YZr3Rh4 (space group R-3m); r²SCAN; optical absorption per unit volume of a small spherical particle in water between 400 and 700 nm: 16 μm²/μm³; optical absorption per unit volume of a small spherical particle in water between 700 and 1350 nm: 5.2 μm²/μm³
Sc3Zr2Bi3 (space group P63/mcm); r²SCAN; average interband ε₂ between 800 and 2500 nm: 26
LaSc4Ga5 (space group P4/mmm); r²SCAN; imaginary part of the interband dielectric function at 0.5 eV: 40; imaginary part of the interband dielectric function at 0.75 eV: 50; imaginary part of the interband dielectric function at 1 eV: 40; imaginary part of the interband dielectric function at 1.25 eV: 38; imaginary part of the interband dielectric function at 1.5 eV: 33; imaginary part of the interband dielectric function at 2 eV: 24
ThGeN (space group P21/m); r²SCAN; magnitude of e²qQ/h at the Ge site: 14.5 MHz; highest ν_NQR(Ge): 2.30 MHz; Vzz at the N nucleus: 0.91 ×10²¹ V/m²; EFG asymmetry parameter η at the N site: 0.39; magnitude of e²qQ/h at the N site: 0.449 MHz; highest ν_NQR(N): 0.380 MHz
Ru2OBr8 (space group C2/m); r2SCAN+rVV10; distance between the nearest ruthenium and oxygen atoms: 1.79 Å; distance between nearest bromine atoms: 2.33 Å; distance between the nearest ruthenium and bromine atoms: 2.43 Å
Sc4Rh7Si6 (space group Im-3m); r²SCAN; stiffness matrix element C11: 294 GPa; stiffness matrix element C12: 112 GPa; stiffness matrix element C44: 107 GPa
MnAu5Zn4 (space group P4/mmm); r²SCAN; plasma frequency ωp: 7.61 eV; vF,rms: 11.3 ×10⁵ m/s; ρλ: 10.1 ×10⁻¹⁶ Ω m²; minimum plasma frequency: 6.92 eV; maximum Drude plasma frequency: 7.93 eV; product of resistivity and electron mean free path along the most favourable axis: 9.10 ×10⁻¹⁶ Ω m²
SrGdCuTe3 (space group Cmcm); r2SCAN+rVV10; effective hole mass parallel to a: 0.48 mₑ; hole mass parallel to the c-axis: 0.58 mₑ; hole mass along the b-axis: 1.2 mₑ
LaMgAl4 (space group P6/mmm); r²SCAN; Vzz at the La nucleus: -3.75 ×10²¹ V/m²; EFG asymmetry parameter η at the La site: 0.00; magnitude of e²qQ/h at the La site: 18.7 MHz; highest ν_NQR(La): 4.01 MHz; Vzz at the Mg nucleus: -0.50 ×10²¹ V/m²; EFG asymmetry parameter η at the Mg site: 0.00
SrPd (space group Cmcm); r²SCAN; partial DOS of Sr 4d states at EF per eV and Sr atom: 0.23; partial DOS of Pd 4d states at EF per eV and Pd atom: 0.086
In12Sn6Bi (space group R-3m); r²SCAN; n(In 5s) per atom summed over filled states: 1.3; normalized first moment of the occupied In 5s projected density of states about EF: -4.78 eV; n(In 5p) per atom summed over filled states: 1.7; n(Sn 5s) per atom summed over filled states: 1.5; normalized first moment of the occupied Sn 5s projected density of states about EF: -6.70 eV; n(Sn 5p) per atom summed over filled states: 2.4
La2Pt3AlSi4 (space group P-4m2); r²SCAN (remark: metallic, and in good metals electrons carry most of the heat); bulk-to-shear modulus ratio: 2.44; speed of sound (longitudinal): 4.87 km s⁻¹; vt: 2.51 km s⁻¹; mean sound velocity vm: 2.81 km s⁻¹; Debye temperature (ΘD): 317 K; κL,min: 0.79 W/(m K)